Simulation summary

When gaseous GeMe(OH) (name: hydroxo(methyl)germanium) is calculated with ωB97M-V without VV10//ωB97X-D3(BJ) (remark: not checked against measurements), the rotationally averaged electronic polarisability in the static limit is 7.84 Å^3.

When gaseous CoOBr (name: bromooxocobalt) is calculated with ωB97M-V without VV10//ωB97X-D3(BJ) (remark: not checked against measurements), the rotationally averaged electronic polarisability in the static limit is 8.34 Å^3.

When gaseous AuI (name: gold monoiodide) is calculated with ωB97M-V without VV10//ωB97X-D3(BJ) (remark: not checked against measurements), the rotationally averaged electronic polarisability in the static limit is 10.1 Å^3.

When gaseous SnF3 (name: tin trifluoride) is calculated with ωB97M-V without VV10//ωB97X-D3(BJ) (remark: not checked against measurements), the rotationally averaged electronic polarisability in the static limit is 5.48 Å^3.

When gaseous MoCl2(CO)3 (name: tricarbonyldichloromolybdenum) is calculated with ωB97M-V without VV10//ωB97X-D3(BJ) (remark: not checked against measurements; a ground state's spin is unsure), the rotationally averaged electronic polarisability in the static limit is 17.5 Å^3.

When gaseous GaMe(OH) (name: hydroxo(methyl)gallium) is calculated with ωB97M-V without VV10//ωB97X-D3(BJ) (remark: not checked against measurements), the rotationally averaged electronic polarisability in the static limit is 8.19 Å^3.

When gaseous SiH3(nBu) (name: butylsilane) is calculated with ωB97M-V without VV10//ωB97X-D3(BJ) (remark: not checked against measurements), the rotationally averaged electronic polarisability in the static limit is 12.0 Å^3.

When gaseous Zr(SH) (name: (sulfanyl)zirconium) is calculated with ωB97M-V without VV10//ωB97X-D3(BJ) (remark: not checked against measurements; a ground state's spin is unsure), the rotationally averaged electronic polarisability in the static limit is 20.1 Å^3.